Calculated properties

bare (10-10)-oriented AlN surface, ordered monolayer of the phosphonic acid C7H9O3P (R-PO(OH)2 → RPO3H* + H*, R = benzyl, H* on a surface anion), 2.59 molecules/nm², 2 per cell | rev-vdW-DF2 (remark: this kind of calculation missed its lab check; protons moved, so the layer isn't quite the equation's product) | coating thickness t (highest atom of the surface before coating to highest atom of the monolayer, H ignored): 5.2 angstrom
Al(111) (clean), band of the antisymmetric C-H stretch of CH3 bonded to Si (the lower in wavenumber of 2 such; 4 modes per cell) at the reacting site after the step SiMe3(NMe2) → SiMe3* + NMe2*, in-plane cell area of 1.1 nm² | rev-vdW-DF2 (remark: the product may have lower forms) | mean bond distance of the stretching bonds: 1.105 angstrom
short-circuited Pt(111)/wurtzite AlN(0001)/Pt(111) capacitor, 8 cation planes thick, fcc Pt strained to fit the film, abrupt single-domain model, with 1/3 H added for each outermost cation at its top interface, polarized away from the top interface, at the interface that the polarization points away from | r²SCAN+rVV10 (remark: not checked against measurements; an electrode reconstructed) | vertical distance between the outermost film cations and the electrode's surface plane: 2.97 angstrom | corrugation of the electrode plane nearest the film: 0.63 angstrom | Q_Bader/A of the electrode's nearer half: 0.52 e/nm² | mean QTAIM charge of the outermost H atoms in the film: 0.40 e | mean QTAIM charge of the outermost N atoms in the film: -2.01 e | maximum protrusion of film hydrogen beyond the film's outermost cations: 1.42 angstrom
reaction Al(CH3CH(CH2)CH3)3* → Al(CH3CH(CH2)CH3)2* + CH3CH(CH2)CH3* on Al-terminated RuAl(100) precovered with 1.9 CH3CH(CH2)CH3 per nm², in-plane cell area 1.61 nm² | RPBE//rev-vdW-DF2 (remark: the reactant is unbound in this method, so this means little) | ETS − EIS, with the adsorbed reactant as initial state: 0.60 eV
a-GaZnO (Ga:Zn = 1:1), O atom (bonded to 3 Ga; 2.12 Å from the defect) at an O vacancy (charge +2; the missing O was bonded to 2 Ga and 1 Zn; nearest metals Ga at 2.0 Å, Ga at 2.1 Å, Zn at 2.5 Å, Ga at 3.3 Å and Ga at 3.4 Å) | r2SCAN meta-GGA (remark: not checked against measurements; a learned potential made the glass; without the cell's charged background, about 0.2 eV higher per unit of positive charge; with the core hole its sign may differ) | ΔEB(O 1s, initial state) with respect to the pristine-film O average: 0.86 eV | initial-state O 1s core-level shift (CLS) from the same atom's binding energy in the pristine structure: 0.59 eV
hydroxyl-terminated hexagonal La2O3(0001) with a surface OH density of 10.0 nm⁻², N atom (in C4H13N2OTi; bonded to 2 C and Ti; one of 2 alike) of the adsorbed product of the step O-Ti(NMe2)3* + H2O → O-Ti(NMe2)2(OH)* + HNMe2 (earlier: Ti(NMe2)4 binds at O-H and loses NMe2 as HNMe2), θ = 0.83 nm⁻² | PBEsol ΔSCF on r²SCAN+rVV10 geometries (remark: its lab check passed, but had no case like this; one of several forms of this termination; the surface is metastable, as it has a lower form; the product may have lower forms; a little less sure, as it converged slowly) | N 1s core-level binding energy (CLBE, from the surface's pre-adsorption vacuum level, aligned to one measured peak): 401.41 eV
Ge(111) with a full top-site Cl termination (one Cl per top Ge atom) after adsorbing 3.2 Cl per nm², reaction HCl(g) → Cl(surface) + 1/2 H2(g), surface area of 1.25 nm² per cell | RPBE//r²SCAN+rVV10 (remark: r2SCAN+rVV10 missed its lab check on metals; a rebuilt layer, which a real surface needn't reach) | mean ΔE_rxn from zero up to this coverage: 0.34 eV
elementary step SiH2Cl2* → SiHCl2* + H* on the Cl-precovered (8.8 per nm²) Si-terminated RhSi(011) surface of MnP type, axes b < a < c, in-plane cell area 1.58 nm² | harmonic transition-state theory on r²SCAN+rVV10//rev-vdW-DF2 (remark: the same calculation in rev-vdW-DF2 missed its lab check on clean surfaces' barriers; the layer rearranges into a higher form than its reference, and a lower one may exist; an adsorbed state may be short-lived) | log10 of the reverse rate coefficient in s⁻¹ per surface site at 300 °C, for unit coverages of the reacting species: 0.5
thermal ALD of TiSi2 on Si/Ti-terminated C54-TiSi2(131) (axes a < b < c) from TiI4, then SiH4, then H2, doses: 10 Pa for 2 s then 100 Pa for 10 s then 100 Pa for 10 s, with 5 s purges | a mean-field microkinetic model on rev-vdW-DF2 (worse than guessing on published processes) (remark: this model missed its lab check; some by-products' volatility is assumed; saturation is unsure, as dense layers rebuild the surface; no growth of TiSi2; that may be false, as this functional puts deposition too far uphill) | net per-cycle Si growth at 100 °C: 0.00 atoms/nm² | net per-cycle Ti growth at 100 °C: 0.00 atoms/nm² | net per-cycle Si growth at 200 °C: 0.00 atoms/nm² | net per-cycle Ti growth at 200 °C: 0.00 atoms/nm²
Ti(0001) (clean surface), surface Ti atom (bonded to H and 9 Ti, and to N and C of the adsorbate; 0.1 Å above the adsorbate-free surface's top heavy atom) beside reacted SiMe2(NMe2)2 (split into C4H10NSi (on Ti), 2 × H (on Ti) and C2H6N (on Ti)), θ = 0.84 nm⁻² | PBEsol ΔSCF on r²SCAN+rVV10 geometries (remark: its lab check passed, but had no case like this; other products may be lower) | Ti 2p3/2 core-level binding energy (CLBE, Fermi-level reference, aligned to one measured peak): 453.83 eV | Ti 2p3/2 binding energy shift relative to the substrate peak: 0.10 eV
cubic Y2O3 in Ia-3, Zn on Y's site, charge +1, spin 1, on the Y site with 6 O at a mean 2.28 Å, about C2 symmetry, nucleus: O with 4 Y at 2.24 to 2.38 Å, 2.8 Å from the atom with the most spin, mean of 2 alike | r²SCAN on HSE06 geometries (remark: a lower, rearranged state exists; in a test radical the isotropic part was over 25% off the all-electron value) | isotropic hyperfine interaction with the oxygen-17 nucleus: -9.20 MHz | anisotropic part b of the ¹⁷O hyperfine interaction (A∥ = a_iso + 2b): -8.27 MHz
amorphous solid Ni60Al15N25, quenched from the melt, started from a ferromagnetic spin configuration | DFT (PBEsol) (remark: some light atoms bonded to each other; a learned potential made the glass) | mean on-site moment magnitude: 0.00 Bohr magnetons | maximum local moment size: 0.00 Bohr magnetons
Ga substituting for Si near the SiO2/GaN interfaces on both polar faces, 1.3 Å deep in a-SiO2 on N-face GaN (000-1), interface 2, 1 N + 3 O neighbours | HSE06 hybrid DFT (remark: one site in one model; involves a charge at which the stack's own anions bond to each other; this method missed its lab check) | disproportionation energy U_eff for 2 D^q → D^(q+1) + D^(q−1), q = 0: -0.85 eV
wurtzite AlN with Zn on 16.7% of the cation sites and Si on 16.7% of the cation sites, (0001) film at +3% biaxial strain, one quasi-random Al32Zn8Si8N48 cell, uniform polarization reversal through the layered hexagonal structure | DFT-LDA (remark: not checked against measurements) | energy barrier for polarization reversal: 287.9 meV per formula unit | reaction energy of polarization switching, E_final − E_initial, without dopant rearrangement: -0.3 meV per formula unit | c-axis spontaneous polarization, half the polarization change on switching: 126.0 μC/cm²
surface reaction MoCl4* + H* ⟶ MoCl3* + HCl* over Si-terminated Mo3Si(110) with 14.8 nm⁻² of preadsorbed H, in-plane cell area 1.35 nm² | r²SCAN+rVV10//rev-vdW-DF2 (remark: the same calculation in rev-vdW-DF2 missed its lab check on clean surfaces' barriers; the layer rearranges into a higher form than its reference, and a lower one may exist; the clean surface's value is doubtful; the barrier may be too low, as DFT didn't follow the whole path; only an estimate, as no saddle converged) | ΔETS relative to the clean surface (gas-phase reference for both): 1.76 eV
unmodified molybdenum (110), ordered monolayer of the phosphonic acid C7H9O3P (R-PO(OH)2 → RPO3H* + ½ H2, R = benzyl), 4.77 molecules/nm², 2 per cell | optB88-vdW on rev-vdW-DF2 geometries (remark: not checked against measurements; noisy by about 0.05 eV) | bare-substrate work function: 4.85 eV